First-principles data

TaNbRu4Ir2 in I4/mmm by SevenNet-0 (machine-learned potential) → bulk modulus 287 GPa
rhombohedral SnZnSe2 in No. 160 by PET-OMat-S+D3(BJ) (machine-learned potential) → bulk modulus 28 GPa